Calculated properties

compound  theory  remark  ΔEv (film relative to the substrate) [eV]  ΔEc (film relative to the substrate) [eV]
P63/mmc InGaO3(0001) on P-3m1 Ba5Nb4O15(0001)  r2SCAN+rVV10 with HSE06 band edges  -  -0.771  -1.57
R-3m Sb₂Te₂Se (0001) on Pbca HfO₂ (010)  r2SCAN+rVV10 with HSE06 band edges  -  3.24  -2.56
Cmcm KCuO₂ (110) on R3m MoS₂ (0001)  r2SCAN+rVV10 with HSE06 band edges  -  -0.415  1.12
R-3m BaTiF₆ (11-20) on R-3 BaSnF₆ (11-20)  r2SCAN+rVV10 with HSE06 band edges  -  0.587  -0.526
Pnma Ca₂Sn (001) on I4₁/amd TiO₂ (101)  r2SCAN+rVV10 with HSE06 band edges  -  3.46  0.243
R-3m TlErS₂ (0001) on P4mm BaTiO₃ (100)  r2SCAN+rVV10 with HSE06 band edges  4f levels left out  0.577  -0.895
Fd-3m Ge (110) on Fd-3m ZnGa₂O₄ (110), lattice match 2  r2SCAN+rVV10 with HSE06 band edges  -  3.65  -0.0944
I-42d ZnSnAs₂ (110) on P2₁/c Ca₃WO₆ (10-1)  r2SCAN+rVV10 with HSE06 band edges  -  3.15  -0.824
C2/c SrGeO3(10-1) on I-42d SiO2(110)  r2SCAN+rVV10 with HSE06 band edges  -  1.46  -1.10
P21/c BaO2H2(001) on I-42d CuGaSe2(101)  r2SCAN+rVV10 with HSE06 band edges  -  -1.89  3.22
P42/mnm FeF2(001) on Fd-3m Si(111)  r2SCAN+rVV10 with HSE06 band edges  -  -1.55  1.04
R3m BaTiO3(11-20) on Fm-3m Ba2MgWO6(110)  r2SCAN+rVV10 with HSE06 band edges  -  -0.212  -0.835
P4mm PbTiO₃ (100) on P6₃mc ZnS (10-10)  r2SCAN+rVV10 with HSE06 band edges  -  -0.457  -1.04
Pm-3m K₃OI (100) on F-43m GaAs (110)  r2SCAN+rVV10 with HSE06 band edges  -  -0.0345  1.01
Fm-3m Cs₂ZrCl₆ (110) on F-43m ZnS (110)  r2SCAN+rVV10 with HSE06 band edges  -  -2.31  -0.788
P2₁3 RuSi (110) on Pmc2₁ ScAlN₂ (110) [wurtzite (10-10)], lattice match 2  r2SCAN+rVV10 with HSE06 band edges  -  2.21  -1.31
P-3m1 BaMg2Bi2(0001) on P63mc CdS(0001)A  r2SCAN+rVV10 with HSE06 band edges  -  1.94  0.321
P2/c ScNbO4(110) on F-43m BN(110)  r2SCAN+rVV10 with HSE06 band edges  -  -1.88  -2.54
I4/mmm Ba₄Sb₂O (001) on Cmc2₁ Bi₂GeO₅ (100)  r2SCAN+rVV10 with HSE06 band edges  -  2.21  -0.369
Cmcm BaZnOS(110) on R3m RbIO3(11-20)  r2SCAN+rVV10 with HSE06 band edges  -  1.59  1.38
P4/nmm NaMgAs(001) on P42/mnm SnO2(100)  r2SCAN+rVV10 with HSE06 band edges  -  3.24  2.15
F-43m InAs (111)A on P6₃22 BaAl₂O₄ (0001)  r2SCAN+rVV10 with HSE06 band edges  -  3.68  -1.66
Pnnm InS (100) on Pm-3m SrZrO₃ (100)  r2SCAN+rVV10 with HSE06 band edges  -  -1.15  -4.11
Fd-3m Ge (100) on Pa-3 RuS₂ (100)  r2SCAN+rVV10 with HSE06 band edges  -  1.19  0.112
R-3m KHoS₂ (10-14) on F-43m GaAs (110)  r2SCAN+rVV10 with HSE06 band edges  4f levels left out  -1.49  0.381
R-3m B₆P (10-11) on P2₁/m ZrS₃ (001)  r2SCAN+rVV10 with HSE06 band edges  -  -0.586  0.651
Pnma K₂SO₄ (001) on P2₁/m ZrSe₃ (001)  r2SCAN+rVV10 with HSE06 band edges  -  -0.906  5.73
Fm-3m GeTe (100) on Fm-3m CaSe (100), lattice match 2  r2SCAN+rVV10 with HSE06 band edges  -  1.29  -1.28
Fm-3m MgSe (100) on P4₁2₁2 MgAs₄ (100), lattice match 2  r2SCAN+rVV10 with HSE06 band edges  -  -0.338  0.796
Pmc2₁ ScAlN₂ (110) [wurtzite (10-10)] on I23 Bi₁₂SiO₂₀ (110)  r2SCAN+rVV10 with HSE06 band edges  -  1.09  1.93
P2₁3 RuSi (110) on F-43m GaAs (110)  r2SCAN+rVV10 with HSE06 band edges  -  0.590  -0.0193
Fm-3m NaH(100) on Fm-3m KCl(100)  r2SCAN+rVV10 with HSE06 band edges  -  2.58  0.884